DFT results

Calculations on a neutral molybdenum vacancy in C15 Mo2Zr (Mo-rich case, periodic cell with 24 atoms) with PET-MAD-S 1.6 (machine-learned potential) yield a defect formation energy of 3.07 eV.
Calculations on a neutral selenium vacancy (site 2 of 3) in a sheet of Sb4SSe5 (supercell size: 20 atoms, reference: pure elements) with PBE (remark: doubtful: it includes the strain energy of another functional's geometry) yield a defect formation energy of 1.28 eV.
Calculations on neutral germanium on the tellurium site (site 3 of 4) in monoclinic Sn4GeSeTe4 [Cm, no. 8] (supercell size: 30 atoms, reference: pure elements) with PBEsol (remark: doubtful) yield a defect formation energy of 1.35 eV.
With r²SCAN, we obtain for neutral arsenic on the gallium site (site 3 of 3) in monoclinic AlGaAs2 [Cm, no. 8] (supercell size: 36 atoms, reference: pure elements) a defect formation energy of 2.33 eV.
Calculations on a neutral aluminum vacancy (site 4 of 6) in trigonal Al3AsSb2 [P3m1, no. 156] (supercell size: 36 atoms, reference: pure elements) with PET-OMat-S (machine-learned potential) yield a defect formation energy of 2.17 eV.
With LDA, we obtain for a neutral oxygen vacancy (site 1 of 4) in rhombohedral Zn2MgO3 [R3, no. 146] (supercell size: 24 atoms, reference: pure elements) (remark: doubtful: it includes the strain energy of another functional's geometry) a defect formation energy of 4.63 eV.
Calculations on neutral cadmium on the zinc site in orthorhombic ZnCd2S3 [Imm2, no. 44] (supercell size: 30 atoms, reference: pure elements) with r²SCAN yield a defect formation energy of 0.35 eV.
With SevenNet-0 (machine-learned potential), we obtain for a neutral Al-on-Cu antisite in CoCuAl2 [P4/mmm] (32-atom cell, from the pure elements) a defect formation energy of 0.51 eV.
Calculations on a neutral indium vacancy in tetragonal GaInTe2 [P4/mmm, no. 123] (supercell size: 32 atoms, reference: pure elements) with r²SCAN yield a defect formation energy of 0.52 eV.
Calculations on neutral zirconium on the hafnium site in tetragonal ZrHfN2 [I4_1/amd, no. 141] (supercell size: 32 atoms, reference: pure elements) with PET-OMAD-S (machine-learned potential) yield a defect formation energy of -0.09 eV.
Calculations on a neutral W vacancy (next to 4 Nb and 4 W) in NbW4 [I4/mmm] (25-atom cell, Nb-rich) with PBEsol yield a defect formation energy of 3.69 eV.
With PBEsol, we obtain for a neutral gallium vacancy in hexagonal NbGaC2 [P6_3mc, no. 186] (supercell size: 32 atoms, reference: pure elements) a defect formation energy of 5.44 eV.
With PET-OMAD-S (machine-learned potential), we obtain for a neutral gallium vacancy in orthorhombic AlGa2As3 [Imm2, no. 44] (supercell size: 30 atoms, reference: pure elements) a defect formation energy of 3.27 eV.
With PET-OMat-S+D3(BJ) (machine-learned potential), we obtain for a neutral antimony vacancy (site 2 of 4) in monoclinic Al5GaP2Sb4 [Cm, no. 8] (supercell size: 36 atoms, reference: pure elements) a defect formation energy of 2.47 eV.
Calculations on a neutral gallium vacancy (site 3 of 3) in tetragonal Ga8CoY2 [P4/mmm, no. 123] (supercell size: 33 atoms, reference: pure elements) with SevenNet-0 (machine-learned potential) yield a defect formation energy of 0.71 eV.
Calculations on a neutral N vacancy (site 4 of 4) in ZnIn6GeN8 [P3m1] (32-atom cell, from the pure elements) with PBEsol (remark: doubtful: it includes the strain energy of another functional's geometry) yield a defect formation energy of 1.83 eV.